First-principles data

## N on O's site with added H near the interface of amorphous SiO2 on amorphous InGaZnO4 (model 2), 1.5 Å into the amorphous InGaZnO4 from interface 1
HSE06 results
remark: one site in one model; the passivant doesn't stay bonded at the defect; a nearby site is lower; a lower state of another sort isn't counted; includes a wider rearrangement of the stack; an unsure charge correction; its depth differs with its charge; not checked against measurements
binding energy versus interstitial H 5.0 Å into amorphous InGaZnO4, positive if bound, EF at the center of the a-InGaZnO4 band gap: 0.73 eV